Computed values

We ran r2SCAN meta-GGA on tetragonal Be$_4$ZnSe$_5$ [No. 119] and found that its calculated least direct gap is 3.08 eV.